Computed values

| compound | symmetry | theory | remark | result |
|---|---|---|---|---|
| BaMg3GeN4 | #8 | DFT (r2SCAN) | signs depend on the cell's orientation | ionic contribution to the Pockels coefficient r31 -1.92 pm/V; ionic contribution to the Pockels coefficient r62 1.67 pm/V; ionic contribution to the Pockels coefficient r53 -1.22 pm/V; ionic contribution to the Pockels coefficient r51 0.40 pm/V; ionic contribution to the Pockels coefficient r21 0.31 pm/V; ionic contribution to the Pockels coefficient r13 -0.22 pm/V |
| ordered Mg0.5Cd0.5SiP2 | #82 | DFT (r2SCAN) | signs depend on the cell's orientation | ionic contribution to the Pockels coefficient r41 0.03 pm/V; ionic contribution to the Pockels coefficient r63 0.05 pm/V; ionic contribution to the Pockels coefficient r13 -0.03 pm/V; ionic contribution to the Pockels coefficient r51 0.03 pm/V |
| TiRuTe | F-43m | DFT (r2SCAN) | signs depend on the cell's orientation | ionic contribution to the Pockels coefficient r41 -1.43 pm/V |
| YZrF7 | P21 | DFT (r2SCAN) | signs depend on the cell's orientation | ionic contribution to the Pockels coefficient r22 0.56 pm/V; ionic contribution to the Pockels coefficient r12 -0.22 pm/V; ionic contribution to the Pockels coefficient r32 0.21 pm/V; ionic contribution to the Pockels coefficient r43 0.09 pm/V; ionic contribution to the Pockels coefficient r52 0.06 pm/V; ionic contribution to the Pockels coefficient r41 -0.07 pm/V |
| HoAgTe2 | #113 | r²SCAN and r²SCAN+rVV10 | signs depend on the cell's orientation | ionic contribution to the Pockels coefficient r41 1.03 pm/V; ionic contribution to the Pockels coefficient r63 0.15 pm/V |
| K3VO2(SO4)2 | #4 | DFT (r2SCAN) | signs depend on the cell's orientation | ionic contribution to the Pockels coefficient r22 -0.91 pm/V; ionic contribution to the Pockels coefficient r32 0.46 pm/V; ionic contribution to the Pockels coefficient r41 0.68 pm/V; ionic contribution to the Pockels coefficient r63 -0.06 pm/V; ionic contribution to the Pockels coefficient r43 0.28 pm/V; ionic contribution to the Pockels coefficient r52 0.02 pm/V |
| Rb6HgSe4 | #186 | r²SCAN and r²SCAN+rVV10 | signs depend on the cell's orientation | ionic contribution to the Pockels coefficient r33 -1.00 pm/V; ionic contribution to the Pockels coefficient r13 -0.59 pm/V; ionic contribution to the Pockels coefficient r51 -0.02 pm/V |
| In4Sn3O12 | #1 | DFT (r2SCAN) | signs depend on the cell's orientation | ionic contribution to the Pockels coefficient r33 -1.29 pm/V; ionic contribution to the Pockels coefficient r22 -0.49 pm/V; ionic contribution to the Pockels coefficient r32 0.61 pm/V; ionic contribution to the Pockels coefficient r43 0.56 pm/V; ionic contribution to the Pockels coefficient r23 -0.60 pm/V; ionic contribution to the Pockels coefficient r13 -0.53 pm/V |
| indium(III) selenide (In2Se3) | #109 | r²SCAN and r²SCAN+rVV10 | signs depend on the cell's orientation | ionic contribution to the Pockels coefficient r33 -0.57 pm/V; ionic contribution to the Pockels coefficient r51 -1.12 pm/V; ionic contribution to the Pockels coefficient r13 0.03 pm/V |
| strontium aluminate (SrAl2O4) | #5 | DFT (r2SCAN) | signs depend on the cell's orientation | ionic contribution to the Pockels coefficient r43 -1.10 pm/V; ionic contribution to the Pockels coefficient r22 -1.14 pm/V; ionic contribution to the Pockels coefficient r32 -0.74 pm/V; ionic contribution to the Pockels coefficient r12 -0.61 pm/V; ionic contribution to the Pockels coefficient r41 0.44 pm/V; ionic contribution to the Pockels coefficient r63 0.34 pm/V |
| SrIn(BF4)F2 | #1 | r²SCAN and r²SCAN+rVV10 | signs depend on the cell's orientation | ionic contribution to the Pockels coefficient r11 -2.74 pm/V; ionic contribution to the Pockels coefficient r12 -2.97 pm/V; ionic contribution to the Pockels coefficient r61 0.58 pm/V; ionic contribution to the Pockels coefficient r23 -1.10 pm/V; ionic contribution to the Pockels coefficient r31 -0.62 pm/V; ionic contribution to the Pockels coefficient r13 -1.21 pm/V |
| NaGaSiO4 | #173 | DFT (r2SCAN) | signs depend on the cell's orientation | ionic contribution to the Pockels coefficient r33 -0.62 pm/V; ionic contribution to the Pockels coefficient r13 0.20 pm/V; ionic contribution to the Pockels coefficient r41 -0.11 pm/V; ionic contribution to the Pockels coefficient r51 0.09 pm/V |
| half-Heusler VCoGe | - | DFT (r2SCAN) | signs depend on the cell's orientation | ionic contribution to the Pockels coefficient r41 -0.85 pm/V |
| Sr3Ga3Ge2TaO14 | #150 | DFT (r2SCAN) | signs depend on the cell's orientation | ionic contribution to the Pockels coefficient r11 0.28 pm/V; ionic contribution to the Pockels coefficient r41 0.25 pm/V |
| RhPSe | P213 | DFT (r2SCAN) | signs depend on the cell's orientation | ionic contribution to the Pockels coefficient r41 -0.15 pm/V |
| Cd4Al6MoO16 | I-43m | DFT (r2SCAN) | signs depend on the cell's orientation | ionic contribution to the Pockels coefficient r41 0.21 pm/V |
| SrTeSe2 | Pm | r²SCAN and r²SCAN+rVV10 | signs depend on the cell's orientation | ionic contribution to the Pockels coefficient r33 49.2 pm/V; ionic contribution to the Pockels coefficient r23 31.8 pm/V; ionic contribution to the Pockels coefficient r42 17.9 pm/V; ionic contribution to the Pockels coefficient r53 -12.2 pm/V; ionic contribution to the Pockels coefficient r11 -0.08 pm/V; ionic contribution to the Pockels coefficient r13 -4.18 pm/V |
| TiP2S6 | #43 | r²SCAN and r²SCAN+rVV10 | signs depend on the cell's orientation | ionic contribution to the Pockels coefficient r23 4.08 pm/V; ionic contribution to the Pockels coefficient r33 -5.04 pm/V; ionic contribution to the Pockels coefficient r42 2.67 pm/V; ionic contribution to the Pockels coefficient r13 3.63 pm/V; ionic contribution to the Pockels coefficient r51 0.97 pm/V |
| NaAlO2 | P41212 | DFT (r2SCAN) | signs depend on the cell's orientation | ionic contribution to the Pockels coefficient r41 -0.14 pm/V |
| ordered Mg0.75Hg0.25S | #215 | DFT (r2SCAN) | signs depend on the cell's orientation | ionic contribution to the Pockels coefficient r41 -1.72 pm/V |
| Bi2O2(TeO3) | Aem2 | r²SCAN and r²SCAN+rVV10 | signs depend on the cell's orientation | ionic contribution to the Pockels coefficient r13 2.38 pm/V; ionic contribution to the Pockels coefficient r42 2.68 pm/V; ionic contribution to the Pockels coefficient r51 1.15 pm/V; ionic contribution to the Pockels coefficient r33 0.53 pm/V; ionic contribution to the Pockels coefficient r23 0.86 pm/V |
| Ag2InBS4 | #82 | DFT (r2SCAN) | signs depend on the cell's orientation | ionic contribution to the Pockels coefficient r51 0.09 pm/V; ionic contribution to the Pockels coefficient r41 -1.66 pm/V; ionic contribution to the Pockels coefficient r13 -0.01 pm/V; ionic contribution to the Pockels coefficient r63 -0.93 pm/V |
| thallium zinc phosphate (TlZnPO4) | #4 | DFT (r2SCAN) | signs depend on the cell's orientation | ionic contribution to the Pockels coefficient r22 -0.94 pm/V; ionic contribution to the Pockels coefficient r43 0.84 pm/V; ionic contribution to the Pockels coefficient r32 0.69 pm/V; ionic contribution to the Pockels coefficient r41 0.71 pm/V; ionic contribution to the Pockels coefficient r12 0.30 pm/V; ionic contribution to the Pockels coefficient r52 -0.36 pm/V |
| scandium tantalate (ScTaO4) | #30 | DFT (r2SCAN) | signs depend on the cell's orientation | ionic contribution to the Pockels coefficient r33 6.06 pm/V; ionic contribution to the Pockels coefficient r42 4.23 pm/V; ionic contribution to the Pockels coefficient r23 3.64 pm/V; ionic contribution to the Pockels coefficient r13 1.94 pm/V; ionic contribution to the Pockels coefficient r51 1.73 pm/V |
| CaGeTe2 | #6 | r²SCAN and r²SCAN+rVV10 | signs depend on the cell's orientation | ionic contribution to the Pockels coefficient r62 -40.3 pm/V; ionic contribution to the Pockels coefficient r33 12.7 pm/V; ionic contribution to the Pockels coefficient r11 -8.98 pm/V; ionic contribution to the Pockels coefficient r21 -2.22 pm/V; ionic contribution to the Pockels coefficient r31 4.31 pm/V; ionic contribution to the Pockels coefficient r13 -3.09 pm/V |
| BaYSi4N7 | P63mc | DFT (r2SCAN) | signs depend on the cell's orientation | ionic contribution to the Pockels coefficient r33 0.26 pm/V; ionic contribution to the Pockels coefficient r13 -0.08 pm/V; ionic contribution to the Pockels coefficient r51 0.07 pm/V |
| Sc2(SeO3)3·3H2O | #161 | DFT (r2SCAN) | signs depend on the cell's orientation | ionic contribution to the Pockels coefficient r33 3.54 pm/V; ionic contribution to the Pockels coefficient r13 -0.78 pm/V; ionic contribution to the Pockels coefficient r51 0.07 pm/V; ionic contribution to the Pockels coefficient r22 -0.01 pm/V |
| ordered CuAlTe0.5Se1.5 | #5 | DFT (r2SCAN) | signs depend on the cell's orientation | ionic contribution to the Pockels coefficient r43 0.54 pm/V; ionic contribution to the Pockels coefficient r63 0.41 pm/V; ionic contribution to the Pockels coefficient r32 0.37 pm/V; ionic contribution to the Pockels coefficient r52 0.26 pm/V; ionic contribution to the Pockels coefficient r41 0.20 pm/V; ionic contribution to the Pockels coefficient r22 0.11 pm/V |
| FeSi4As4 | #1 | DFT (r2SCAN) | signs depend on the cell's orientation | ionic contribution to the Pockels coefficient r53 -0.12 pm/V; ionic contribution to the Pockels coefficient r12 0.19 pm/V; ionic contribution to the Pockels coefficient r32 0.20 pm/V; ionic contribution to the Pockels coefficient r62 -0.13 pm/V; ionic contribution to the Pockels coefficient r11 -0.04 pm/V; ionic contribution to the Pockels coefficient r31 0.12 pm/V |
| SrCa(O2)2 | C2 | DFT (r2SCAN) | signs depend on the cell's orientation | ionic contribution to the Pockels coefficient r32 0.08 pm/V; ionic contribution to the Pockels coefficient r43 -0.03 pm/V; ionic contribution to the Pockels coefficient r63 -0.05 pm/V; ionic contribution to the Pockels coefficient r52 0.00 pm/V; ionic contribution to the Pockels coefficient r22 -0.59 pm/V; ionic contribution to the Pockels coefficient r41 0.21 pm/V |
| mercury tetraborate (HgB4O7) | #31 | DFT (r2SCAN) | signs depend on the cell's orientation | ionic contribution to the Pockels coefficient r13 3.29 pm/V; ionic contribution to the Pockels coefficient r23 2.43 pm/V; ionic contribution to the Pockels coefficient r33 4.56 pm/V; ionic contribution to the Pockels coefficient r42 1.49 pm/V; ionic contribution to the Pockels coefficient r51 0.81 pm/V |
| MgSiAsP | #24 | DFT (r2SCAN) | signs depend on the cell's orientation | ionic contribution to the Pockels coefficient r63 -0.40 pm/V; ionic contribution to the Pockels coefficient r41 -0.31 pm/V; ionic contribution to the Pockels coefficient r52 -0.38 pm/V |